## an intermediate of the gas-phase ligand exchange Nb(CH3)Cl4 + Al(CH3)3 → Nb(CH3)2Cl3 + Al(CH3)2Cl, singlet, with both the old and the new bonds
PBE0-D3(BJ)//ωB97X-D3(BJ) results
remark: not checked against measurements
relative enthalpy ΔH at 298 K (isolated reactants taken as zero): -51.3 kJ mol⁻¹

## product complex in the Nb(CH3O)4(HCHO) + H2O abstraction channel of the gas-phase Nb(CH3O)5 + OH reaction, S = 1/2
PBE0-D3(BJ)//ωB97X-D3(BJ) results
remark: not checked against measurements
relative enthalpy ΔH at 298 K (isolated reactants taken as zero): -147.3 kJ mol⁻¹

## reactant complex of the gas-phase abstraction Ti(N(CH3)2)2Cl2 + O → Ti(CH3NCH2)(N(CH3)2)Cl2 + OH, spin triplet
r2SCAN-D4//ωB97X-D3(BJ) results
remark: not checked against measurements
relative enthalpy ΔH at 298 K (isolated reactants taken as zero): -335.5 kJ mol⁻¹

## the reactant complex of the gas-phase abstraction Ir(Me-amd)(CO)2 + O → Ir(CH3NC(CH2)NCH3)(CO)2 + OH, triplet; Me-amd: N,N'-dimethylacetamidinate
ωB97M-V//ωB97X-D3(BJ) results
remark: not checked against measurements
relative enthalpy ΔH at 298 K (isolated reactants taken as zero): -113.4 kJ mol⁻¹

## intermediate minimum on the potential energy surface for the gas-phase ligand exchange ReF6 + AlH(CH3)2 → ReHF5 + Al(CH3)2F, spin doublet, holding both the reactant bond and the product bond
ωB97M-V//ωB97X-D3(BJ) results
remark: not checked against measurements; strong spin-orbit coupling is left out
relative enthalpy ΔH at 298 K (isolated reactants taken as zero): -138.0 kJ mol⁻¹

## the reactant complex of the gas-phase abstraction TiCpCl3 + GeH3 → TiCpCl2 + GeH3Cl, doublet
PBE0-D3(BJ)//ωB97X-D3(BJ) results
remark: not checked against measurements
relative enthalpy ΔH at 298 K (isolated reactants taken as zero): -8.4 kJ mol⁻¹

## the reactant complex of the gas-phase insertion SnCl2 + SiHCl → Sn(SiHCl2)Cl, singlet
r2SCAN-D4//ωB97X-D3(BJ) results
remark: not checked against measurements
relative enthalpy ΔH at 298 K (isolated reactants taken as zero): -127.1 kJ mol⁻¹

## post-reaction complex of the ligand exchange InCl3 + SiF4 → InCl2F + SiClF3 in the gas phase, multiplicity = 1
PBE0-D3(BJ)//ωB97X-D3(BJ) results
remark: not checked against measurements
relative enthalpy ΔH at 298 K (isolated reactants taken as zero): 81.6 kJ mol⁻¹

## Ta(CH3)3Cl2···H pre-reaction complex for gas-phase abstraction leading to Ta(CH2)(CH3)2Cl2 + H2, S = 1/2
PBE0-D3(BJ)//ωB97X-D3(BJ) results
remark: not checked against measurements
relative enthalpy ΔH at 298 K (isolated reactants taken as zero): -1.4 kJ mol⁻¹

## reactant complex of the gas-phase reaction MoCp2 + Si(OH)(CH3)(OSiH3)2 → MoH(OSi(CH3)(OSiH3)2)Cp2, triplet; second reactant: a molecular model of a silanol beside a methyl; surface modeled: a low-k organosilicate
PBE0-D3(BJ)//ωB97X-D3(BJ) results
remark: not checked against measurements
relative enthalpy ΔH at 298 K (isolated reactants taken as zero): -44.2 kJ mol⁻¹

## pre-reaction complex of the gas-phase silylation WOF4 + SiH2Cl2 → WO(SiHCl2)F3 + HF, multiplicity = 1
ωB97M-V//ωB97X-D3(BJ) results
remark: not checked against measurements
relative enthalpy ΔH at 298 K (isolated reactants taken as zero): -29.2 kJ mol⁻¹

## product-side complex in the gas-phase protolytic ligand exchange HfF4 + HBr → HfBrF3 + HF, multiplicity = 1
PBE0-D3(BJ)//ωB97X-D3(BJ) results
remark: not checked against measurements
relative enthalpy ΔH at 298 K (isolated reactants taken as zero): -15.4 kJ mol⁻¹

## reactant complex (RC) for the ligand-exchange reaction BH(CH3)2 + AlH3 → BH2CH3 + AlH2(CH3) in the gas phase, multiplicity = 1
ωB97M-V//ωB97X-D3(BJ) results
remark: not checked against measurements
relative enthalpy ΔH at 298 K (isolated reactants taken as zero): -114.1 kJ mol⁻¹

## the product complex of the gas-phase ligand exchange BBr3 + AlI3 → BBr2I + AlBrI2, singlet
r2SCAN-D4//ωB97X-D3(BJ) results
remark: not checked against measurements
relative enthalpy ΔH at 298 K (isolated reactants taken as zero): -23.3 kJ mol⁻¹

## reactant complex of the gas-phase ligand exchange Ti(N(CH3)2)4 + AlI3 → Ti(N(CH3)2)3I + Al(N(CH3)2)I2, multiplicity = 1
PW6B95-D3(BJ)//ωB97X-D3(BJ) results
remark: not checked against measurements
relative enthalpy ΔH at 298 K (isolated reactants taken as zero): -184.7 kJ mol⁻¹

## intermediate in the gas-phase reaction WF6 + Si(NH2)(OSiH3)3 → W(NH2)F5 + SiF(OSiH3)3, singlet, with both the old and the new bonds; second reactant: a molecular model of an amino group on oxide; surface modeled: silicon oxynitride
ωB97M-V//ωB97X-D3(BJ) results
remark: not checked against measurements
relative enthalpy ΔH at 298 K (isolated reactants taken as zero): 26.0 kJ mol⁻¹